1. clean Cu(111) surface, full inhibitor layer of acetylacetone (enol) (bound by Hacac → C5H7O2* + ½ H2), 1.48 nm² surface unit cell, packing density 2.7 molecules/nm²: r2SCAN+rVV10 surface work function 3.06 eV
2. NbAs in I4_1md, No. 109, freestanding 0.59 nm thick membrane with (001) surface orientation, made, thickness: 4 atomic layers, termination: asymmetric (Nb on top), adsorbate: O (ordered, top side only), coverage: 8.3 atoms/nm²: DFT (r2SCAN) (remark: this method missed its lab check on elements' work functions) work function Φ averaged over both faces 5.29 eV
3. I/Al(110) with 1.1 I atoms nm⁻² adsorbed on the originally clean surface, 0.90 nm² supercell: rev-vdW-DF2//r2SCAN+rVV10 (remark: r2SCAN+rVV10 missed its lab check on level shifts) work function (WF) 4.38 eV, work function change relative to the unmodified surface 0.12 eV
4. layer of adsorbed NH3 on Si/Ti-terminated C54-phase TiSi2(131) (lattice parameters a < b < c), supercell area of 1.11 nm²: rev-vdW-DF2 Φ(θ = 6.3 nm⁻²) 2.19 eV, average net Bader charge on each adsorbate at 6.3 nm^-2 -0.08 e
5. NiSi2 in Fm-3m, No. 225, freestanding 1.55 nm thick membrane with (111) surface orientation, made, slab of 15 atomic layers cleaved to leave Si 0.78 Å above the underlying Ni plane on each face: RPBE on rescaled r2SCAN geometries (remark: this method missed its lab check on elements' work functions) WF 4.54 eV
6. pseudomorphic Fe/V(100), film thickness of 2 monolayers: r2SCAN+rVV10 (remark: the program warned about an electronic state; the slab's magnetism may be an artefact) work function (WF) 3.58 eV, shortest interfacial bond length to substrate V 2.53 Å, net Bader charge per atom of the first layer -0.50 e, magnitude of the Hirshfeld spin moment per top-layer atom 3.21 μ_B, ε_d − E_F (top layer) -1.57 eV
7. layer of CO adsorbed on the scandium/silicon-terminated (010) facet of ScSi (indexed with c < a < b), supercell area of 1.16 nm²: rev-vdW-DF2 Φ(θ = 0.9 nm⁻²) 3.39 eV, average net Bader charge on each adsorbate at 0.9 nm^-2 -1.01 e, Φ(θ = 3.4 nm⁻²) 4.64 eV, average net Bader charge on each adsorbate at 3.4 nm^-2 -0.90 e, Φ(θ = 4.3 nm⁻²) 4.73 eV, average net Bader charge on each adsorbate at 4.3 nm^-2 -0.76 e
8. pseudomorphic Pb/Mg(0001), film thickness of 3 monolayers: r2SCAN+rVV10 work function (WF) 3.91 eV, shortest interfacial bond length to substrate Mg 3.24 Å, magnitude of the Hirshfeld spin moment per top-layer atom 0.00 μ_B
9. an adlayer of CN on Si-terminated IrSi(011) (axes b < a < c), 1.57 nm² cell: rev-vdW-DF2 (remark: the surface itself rearranges; at best metastable in rev-vdW-DF2; may be far too high, as forms that rebuild the surface were set aside) Φ(θ = 13.3 nm⁻²) 8.87 eV, average net Bader charge on each adsorbate at 13.3 nm^-2 -0.70 e
10. Os in P6_3/mmc, No. 194, free-standing [0001] nanowire (d = 1.5 nm), 54 atoms/cell: RPBE on rescaled r2SCAN geometries (remark: this method missed its lab check on elements' work functions) WF 4.83 eV
11. molecularly adsorbed 1,3-cyclohexadiene on Ru (0001), 1.02 nm² cell, chd: 1,3-cyclohexadiene: rev-vdW-DF2 (remark: a forced packing, past saturation) Φ(θ = 3.9 nm⁻²) 3.62 eV, average net Bader charge on each adsorbate at 3.9 nm^-2 -0.44 e, Φ(θ = 4.9 nm⁻²) 3.50 eV, average net Bader charge on each adsorbate at 4.9 nm^-2 -0.43 e
12. O/RuAl(110) with 1.0 O atoms nm⁻² adsorbed on the originally clean surface, 1.00 nm² supercell: rev-vdW-DF2//r2SCAN+rVV10 (remark: r2SCAN+rVV10 missed its lab check on level shifts; r2SCAN+rVV10's magnetism here may be an artefact) work function (WF) 5.06 eV, work function change relative to the unmodified surface 0.13 eV